- Br₂Cl₄PtTl₂ (space group I4/mmm, tetragonal), antimony incorporated on the platinum sublattice, 1/4 substitution: WC (remark: doubtful: it includes the strain energy of another functional's geometry) ΔE$_{sub}$ -0.54 eV
- WSi$_{2}$O$_{6}$ (space group C2/c): HSE06 cell length a 9.883 angstrom, lattice parameter b 8.527 angstrom, lattice parameter c 5.092 angstrom, density ρ 5.481 g/cc, average nearest-neighbor distance 1.649 angstrom, interaxial angle β in the conventional cell 108.4 °
- intermetallic BaSrMgIn(110) slab (space group F$\bar{4}$3m), film 11.7 angstroms in thickness: HSE06 (remark: doubtful: it includes the strain energy of another functional's geometry) E$_{surf}$ 0.43 J/m2
- Ba₂MgO₆U (space group Fm3̄m, cubic), lead incorporated on the magnesium sublattice, 1/4 substitution: DSH (remark: doubtful) computed largest energy gap near the Fermi level 3.283 eV
- Y$_{2}$IrNi$_{3}$As$_{4}$ (yttrium iridium nickel arsenide) (space group P$\bar{4}$m2), Si$_{\mathrm{As}}$ (site 1 of 3), 1 out of 16: LDA (remark: doubtful: it includes the strain energy of another functional's geometry) ΔE$_{sub}$ -0.35 eV
- Pt5Ni3Si8 (space group Pm), Co substituting for Ni (site 1 of 3), 1 in 6: HSEsol mean density of states in a window of roughly ±0.4 eV centred on E$_{F}$ 0.194 states/eV per atom
- Föppl-structure dilithium peroxide, Ti$_{\mathrm{Li}}$ (site 2 of 2), 1 out of 16: r2SCAN+SOC net spin magnetic moment per cell 2.984 μ_B, max. atomic spin moment m$_{s}$ 0.414 μ_B, highest atom-resolved orbital moment m$_{L}$ in absolute value 0.002 μ_B
- Ni$_{2}$GaGe$_{2}$ (nickel gallium germanide) (space group Pmmn), (100) surface plane, film 8.0 angstroms in thickness: LDA mean density of states in a window of roughly ±0.2 eV centred on E$_{F}$ 0.389 states/eV per atom
- Zr3GeO8 (space group I-42m): DD-PBE0 computed largest energy gap near the Fermi level 5.897 eV, computed gap between the highest occupied and lowest unoccupied levels 5.897 eV
- intermetallic FeNi$_{6}$(100) slab (space group I4/mmm), film 6.1 angstroms in thickness: PBEsol mean density of states in a window of roughly ±0.2 eV centred on E$_{F}$ 1.426 states/eV per atom, spin polarization ratio near the Fermi energy -77.69 %, max. atomic spin moment m$_{s}$ 2.914 μ_B
- Mn$_{2}$ZrGe$_{2}$ (manganese zirconium germanide) (space group I4/mmm), (100) surface plane, film 7.5 angstroms in thickness: r2SCAN E$_{surf}$ 1.73 J/m2
- intermetallic TiNi$_{8}$ (space group I4/mmm): r2SCAN volume 10.9 Å3/atom
- In$_{2}$S$_{2}$Se(001) slab (space group C2/c), film 11.9 angstroms in thickness: HSE06 computed minimum direct band gap 1.924 eV
- Ni$_{2}$SnSb (nickel tin antimonide), thin (010)-oriented layer, about 10 Å thick, orientation given in the ordered crystal's axes, with indium in place of the outermost tin: r2SCAN mean density of states in a window of roughly ±0.2 eV centred on E$_{F}$ 0.461 states/eV per atom
- Zr$_{2}$TiO$_{6}$ (zirconium titanium oxide) (space group P4$_{2}$/mnm): HSE06 volume 11.9 Å3/atom
- intermetallic AgCuZn$_{2}$(100) slab (space group I$\bar{4}$m2), film 5.6 angstroms in thickness: PBEsol mean density of states in a window of roughly ±0.2 eV centred on E$_{F}$ 0.291 states/eV per atom